Computed values

## half-Heusler yttrium platinum antimonide(111) surface
DFT-r2SCAN results
remark: may be polar
E_surf: 1.48 J/m^2

## Cs8Mo3O16As (P1, no. 1)
r²SCAN+U results
density ρ: 4.31 g/cm^3
ΔE vs. competing phases: 26 meV/atom

## scandium hafnium nitride ScHf2N (C222_1, no. 20)
DFT-r2SCAN results
shear modulus G: 78 GPa
Young's modulus E: 194 GPa

## magnesium vanadium oxide Mg6V2O9 (P-31m, no. 162)
r²SCAN+U results
theoretical min. direct gap: 1.18 eV

## PdMg7Cu16Si8Se24S8 (Cm, no. 8)
r²SCANh results
E_form: -0.69 eV/atom

## bismuth platinum telluride BiPtTe (P3m1, no. 156)
r²SCAN+D4 results
density ρ: 11.33 g/cm^3
ΔE vs. competing phases: 11 meV/atom
DOS at the Fermi level: 0.46 per eV per atom
measured: BiPtTe (maslovite, Pa-3): density = 11.81 g/cm³

## Zn3SnC4N8 (C2, no. 5)
DFT-r2SCAN results
average volume per atom: 13.7 Å³ per atom

## Re3RuNi2O11F (Pmma, no. 51)
DFT-r2SCAN results
shear modulus G: 87 GPa
Young's modulus E: 228 GPa

## La2MgSnO6 (P21/c)
PBE0 results
theoretical E_g: 6.56 eV

## Hg2S3O4 (C2, no. 5)
r²SCAN+rVV10 results
E_form: -0.84 eV/atom

## ordered CsIn0.5Al0.5O2 (I-4, no. 82)
derived from HSE06, and from the study of self-trapping (r²SCAN, with the carrier's self-interaction removed), with any spin-orbit correction results
theoretical separation of the self-trapped hole level from the CBM (any SOC correction included in the gap): 2.92 eV

## lead yttrium oxide PbY2O2 (I4/mmm, no. 139)
DFT-r2SCAN results
average volume per atom: 20.6 Å³ per atom

## zirconium tin ruthenium oxide Zr24Sn7RuO64 (Cm, no. 8)
DFT-r2SCAN results
density ρ: 6.42 g/cm^3
ΔE vs. competing phases: 66 meV/atom
E_coh per atom: 6.78 eV/atom

## Ti2Ge2F15 (P3), (11-20) surface
r²SCAN+U+rVV10 results
remark: perhaps lowered by a distortion
E_surf: 0.16 J/m^2

## potassium tungsten nitride KW19N30 (P-62m, no. 189)
DFT-r2SCAN results
density ρ: 11.21 g/cm^3
ΔE vs. competing phases: 69 meV/atom
E_coh per atom: 6.41 eV/atom
DOS at the Fermi level: 0.14 per eV per atom

## ruthenium iridium telluride RuIrTe4 (P2_1/c, no. 14), (10-1) facet
r²SCAN+rVV10 results
E_vac − E_F: 4.85 eV